Simulation summary

Task: estimate the r²SCAN+rVV10, averaged at 300 K result for Cs2PdI2Br4 (I4/mmm, tetragonal).
Answer: average hole effective mass 1.185 m_e

Q: What does a calculation of effective masses (r²SCAN on HSE06+D3's structure, without spin-orbit coupling) give for LuI3 (R-3)?
A: The average hole effective mass is 0.85 m_e, the conduction-band density of states effective mass is 6.21 m_e, the smallest principal value of the conduction-band effective mass tensor is 0.73 m_e, the energy of the next band above the CBM at the same k-point, relative to the CBM is 0.43 eV, the valence-band DOS effective mass is 1.19 m_e and the smallest principal effective mass of holes is 0.40 m_e.

Q: What does r²SCAN, averaged at 300 K give for LiCrSe2 (R-3m)?
A: The average hole effective mass is 2.13 m_e.

Q: What does PBE, averaged at 300 K give for Tl5Se2I (I4/mcm, tetragonal)?
A: The average hole effective mass is 0.427 m_e.

Task: estimate the r²SCAN+rVV10, averaged at 300 K result for Ag2HgI4 (I-4).
Answer: average hole effective mass 0.91 m_e

Q: What does r²SCAN, averaged at 300 K give for Ag3RhNb2S6 (R-3m, rhombohedral)?
A: The average hole effective mass is 0.64 m_e.

Task: estimate the r²SCAN+rVV10, averaged at 300 K result for YSI (Pmmn, orthorhombic).
Answer: average hole effective mass 1.02 m_e

Task: estimate the r²SCAN+rVV10, averaged at 300 K result for FeHfTe (F-43m, cubic).
Answer: average hole effective mass 1.10 m_e

Task: estimate the r²SCAN, averaged at 300 K result for CrSeI (P4_2/mmc, tetragonal).
Answer: average hole effective mass 0.29 m_e

Task: estimate the r²SCAN+rVV10, averaged at 300 K result for ZnIn2S4 (P21/m).
Answer: average hole effective mass 0.99 m_e

Task: estimate the r²SCAN+rVV10, averaged at 300 K result for InGaS3 (R3m).
Answer: average hole effective mass 1.89 m_e

Task: estimate the r²SCAN, averaged at 300 K result for Rb2ZrO3 (Cmc2_1, orthorhombic).
Answer: average hole effective mass 22.90 m_e

Q: What does r²SCAN+rVV10, averaged at 300 K give for RbAg3Te2 (C2/m, monoclinic)?
A: The average hole effective mass is 0.51 m_e.

Q: What does r²SCAN, averaged at 300 K give for La3Si6N11 (P4bm, tetragonal)?
A: The average hole effective mass is 1.63 m_e.

Task: estimate the r²SCAN, averaged at 300 K result for Y2In4O9 (P-3c1, trigonal).
Answer: average hole effective mass 10.19 m_e

Q: What does r²SCAN, averaged at 300 K give for ZrO2 (P4_2/nmc, tetragonal)?
A: The average hole effective mass is 1.83 m_e.